DFT results

- KNi2TeSe in Cmcm, no. 63: MS1 (remark: doubtful: it includes the strain energy of another functional's geometry) energy of mixing ΔE_mix (reference states: KNi2Te2 and KNi2Se2, both in space group I4/mmm) -10.07 meV per atom